DFT results

When an O atom (in C8H21HfO4; bonded to C and Hf; one of 3 alike) of reacted Hf(OEt)4 (turned into C8H21HfO4 (with H from the slab, on O)) on α-cristobalite SiO2(101) with 4.9 single silanols per nm² (coverage 0.61 per nm²) is calculated with r2SCAN ΔSCF on r2SCAN+rVV10 geometries (remark: not checked against measurements; other products may be lower), the core-level O 1s binding-energy shift (relative to O bonded to C and Hf in gaseous Hf(OEt)4) is -0.47 eV, the initial-state part of the O 1s shift (relative to O bonded to C and Hf in gaseous Hf(OEt)4) is 0.13 eV and the final-state (screening) part of the O 1s shift (relative to O bonded to C and Hf in gaseous Hf(OEt)4) is -0.60 eV.

We ran r2SCAN ΔSCF on r2SCAN+rVV10 geometries on an O atom (bonded to Ru, and to Zn of the surface) of intact adsorbed RuO4 on bare amorphous InGaZnO4 substrate (coverage = 0.86/nm2) (remark: not checked against measurements; one small patch, and a learned potential made the glass; less sure, as electrons probably drifted into a level that the hole pulls down) and found that its core-level O 1s binding-energy shift (relative to O bonded to Ru in gaseous RuO4) is -2.48 eV and its final-state (screening) part of the O 1s shift (relative to O bonded to Ru in gaseous RuO4) is -2.54 eV.

We ran HSE06 ΔSCF on r2SCAN geometries on an O atom (neighbours Zn at 1.95 Å (which has 4 O), Ga at 1.97 Å (4 O), Zn at 2.00 Å (4 O), Ga at 2.01 Å (4 O); 2.06 Å from the defect) at an O vacancy (charge +2; the missing O was bonded to 1 Ga and 2 Zn; nearest metals Ga at 1.8 Å, Zn at 2.1 Å, Zn at 2.2 Å, Ga at 3.2 Å and Zn at 3.5 Å) in amorphous gallium-zinc oxide (1:1 Ga:Zn) (remark: not checked against measurements; a learned potential made the glass; without the cell's charged background, about 0.2 eV higher per unit of positive charge) and found that its core-level O 1s binding-energy shift (relative to its element's mean in the defect-free film) is 1.43 eV.

When an O atom (bonded to Al and 2 Ru of the surface) of reacted N2O (split into N2 (on Ru) and O (on Al and Ru)) on clean (110) surface of RuAl (coverage = 1.00/nm2) is calculated with PBEsol ΔSCF on r2SCAN+rVV10 geometries (remark: not checked against measurements; other products may be lower), the core-level O 1s binding-energy shift (relative to O bonded to N in gaseous N2O, after adding the adsorbate-free surface's work function) is -6.89 eV.

When an O atom (bonded to 2 Si at 1.61 to 1.62 Å with an angle of 130°; 1.3 Å into the amorphous SiO2 from the SiO2/HfO2 interface nearest the channel's upper face) in a stack of lanthanum-doped HfO2/SiO2 on (001) silicon is calculated with r2SCAN ΔSCF on HSE06 geometries (remark: atoms' shifts narrowly missed their lab check; one small model of the interface), the core-level O 1s binding-energy shift (relative to the mean line inside the amorphous SiO2 on the channel's upper face) is 0.22 eV.

When an O atom (neighbours Ga at 1.94 Å (which has 5 O), Zn at 2.04 Å (4 O), Zn at 2.13 Å (4 O), In at 2.16 Å (4 O); 2.65 Å from the defect) at an O vacancy (charge 0; the missing O was bonded to 3 In and 1 Zn; nearest metals In at 1.8 Å, In at 2.0 Å, Zn at 2.1 Å, In at 2.6 Å and Ga at 3.3 Å) in amorphous In-Ga-Zn oxide (In:Ga:Zn = 2:1:1) is calculated with HSE06 ΔSCF on r2SCAN geometries (remark: not checked against measurements; a learned potential made the glass), the core-level O 1s binding-energy shift (relative to its element's mean in the defect-free film) is 0.25 eV.

When an O atom (bonded to O and Al of the surface) of reacted atomic O (turned into HO2 (with OH from the slab, on Al)) on amorphous Al2O3 with 7.2 OH groups/nm² (coverage = 0.90/nm2) is calculated with HSE06 ΔSCF on r2SCAN+rVV10 geometries (remark: not checked against measurements; one small patch, and a learned potential made the glass; the surface is metastable, as it has a lower form; other products may be lower; less sure, as electrons probably drifted into a level that the hole pulls down), the core-level O 1s binding-energy shift (relative to O bonded to 2 H in gaseous H2O) is -2.51 eV.

We ran r2SCAN ΔSCF on an O–O defect pair (OC–OC) in 4H-carborundum (4H polytype, charge 0, on the C site with 4 Si at 1.88 to 1.90 Å, atom: O with 3 Si at 1.78 to 1.88 Å, part of the defect) (remark: such values missed their lab check) and found that its core-level O 1s binding-energy shift (relative to O on C's site at charge +2) is -1.27 eV, its initial-state part of the O 1s shift (relative to O on C's site at charge +2) is -1.88 eV and its final-state (screening) part of the O 1s shift (relative to O on C's site at charge +2) is 0.61 eV.